First-principles data

| Crystal | Case | Functional | Remark | Result |
|---|---|---|---|---|
| hydroxylated wurtzite ZnO(0001), with 5.6 bridging OH per nm² | recoil ejection of OH from the surface, kick along the outward normal to the group OH as a whole, which has 3 O-Zn bonds to the surface and whose O lies 0.96 Å below the highest atom, 1.08 nm² cell at 0 K | HSE06 on r²SCAN geometries | not checked against measurements; not converged with the k-mesh | frozen-atom removal energy (to take neutral OH far away with every atom frozen) 4.27 eV |
| the gas-phase ligand exchange Sc(Me-amd)Cp2 + SiH3N(CH3)2 → Sc(N(CH3)2)Cp2 + SiH3N(C(CH3)(NCH3))(CH3) | Me-amd: N,N'-dimethylacetamidinate | PBE0-D3(BJ)//ωB97X-D3(BJ) | not checked against measurements | transition-state enthalpy at 298 K (relative to the separated reactants, singlet path, step 1 of 2) 43.1 kJ/mol |